Calculated properties

According to PBEsol, the aluminum antimonide AlSb (Immm, orthorhombic) has a density of states N(E) averaged over approximately E_F ± 0.4 eV of 0.357 states/eV per atom and an energy relative to the rock-salt phase of 15.12 meV per atom. According to MACE-MPA-0 (machine-learned potential), the calcium lead phosphide CaPbP (P-6m2, hexagonal) (remark: without LO-TO splitting) has a highest Γ-point phonon frequency of 155 cm⁻¹. According to r2SCAN, the vanadium indium carbide V2InC (P63/mmc, hexagonal) (+1.5% biaxial strain in the (0001) plane) has a V/N of 14 Å³ per atom. At the HSE06 level, the potassium lithium lutetium chloride K2LiLuCl6 (R-3m, rhombohedral) shows a calculated smallest direct gap of 6.439 eV. At the PBEsol level, the iron cobalt zinc silicide Fe2Co4ZnSi (R-3m, rhombohedral) shows a largest local magnetic moment (spin contribution) of 2.705 Bohr magnetons. At the r2SCAN level, SiGe5N8 (Pm) (-1.5% biaxial strain in the (001) plane) shows a strain energy of 6.951 meV per atom and a mean in-plane stress σ_∥ (positive = tensile) of -6.007 GPa. According to PBE, the tungsten titanium silicide WTi3Si4 (Pmm2, orthorhombic) (+0.5% biaxial strain in the (001) plane) has a density of states N(E) averaged over approximately E_F ± 0.2 eV of 0.495 states/eV per atom, a strain energy of 0.520 meV per atom and a mean in-plane stress σ_∥ (positive = tensile) of 1.459 GPa. At the PBE level, the cesium gold selenide CsAuSe (Cmcm, orthorhombic) shows a calculated smallest direct gap of 1.838 eV. According to GFN1-xTB (tight binding), the cobalt nickel silicide CoNi4Si10 (R-3m, rhombohedral) (-1.5% uniaxial strain along [0001]) has a strain energy of 0.780 meV per atom and a longitudinal stress in uniaxial tension (+) or compression (−) of -1.333 GPa. At the PBEsol level, SrHgF3 (R3c) shows a V/N of 19 Å³ per atom. According to r2SCAN, IrCu5Al6 (Pmmm) has a density of states N(E) averaged over approximately E_F ± 0.4 eV of 0.212 states/eV per atom. At the MACE-MPA-0 (machine-learned potential) level, Ir4SiGe (P-6m2) shows a V/N of 14 Å³ per atom. According to PBEsol, D022 TiAl3 has a formation enthalpy of -0.4 eV per atom. In the lab, it shows a formation enthalpy of -34 kcal/mol, or -0.369 eV/atom. At the CHGNet 0.3.0+D3(BJ) (machine-learned potential) level, Sr2NCl (R-3m, rhombohedral) (-2% biaxial strain in the (0001) plane) (remark: without LO-TO splitting) shows a highest Γ-point phonon frequency of 325 cm⁻¹. At the PET-MAD-S 1.6 (machine-learned potential) level, MoGeSi (Cmmm) (+1.2% uniaxial strain along [001]) shows a V/N of 14 Å³ per atom. According to PET-OMat-S (machine-learned potential), the zirconium indium telluride Zr2InTe3 (P-3m1, trigonal) has a formation enthalpy of -0.6 eV per atom.